compound  space group  system  method  energy in LDA above the lower structure in its try's report [meV per atom]
Ge1 Ir1 Nb1  Pnma, #62  compare: structure  LDA against the same structure  35
cubic Laves phase ZrIr₂  -  compare: structure  LDA against the same structure  121
Ge1 Ni1 Pt1  Pnma, #62  compare: structure  LDA against the same structure  26